First-principles data

## Ba2AsI (R-3m)
DD-r2SCANH with spin-orbit coupling results
calculated energy gap: 2.2 eV

## BiRh2CsAs (P4/nmm, #129)
DFT (r2SCAN) results
cell volume per atom: 27 Å³/atom

## SCl2 (P-421m)
r2SCAN+rVV10 results
crystallographic density D_x: 2.06 g/cm3
E_coh per atom: 2.10 eV per atom

## Fe3Nb3C (Fd-3m, #227)
DFT (r2SCAN) results
calculated energy gap: 0.0 eV

## GaCu3Br2Cl4 (P31m, #157)
r2SCAN with spin-orbit coupling results
r2SCAN VBM valley splitting: 0.000 meV

## PtLi2P (R3m, #160)
DFT (r2SCAN) results
cell volume per atom: 15 Å³/atom

## spinel Al2HgSe4
hybrid DFT (HSE06) results
calculated E_g^dir: 1.42 eV
calculated band gap with SOC: 1.28 eV
crystallographic density D_x: 5.90 g/cm3
energy above the lowest-energy combination of other phases: 41 meV/atom
lab value: density = 6.06 g/cm³ (spinel, metastable high-pressure phase, X-ray density)

## Pb3O4 (P42/mbc)
DFT (r2SCAN) results
averaged effective mass of the heavier carrier type (electron or hole): 1.66 m0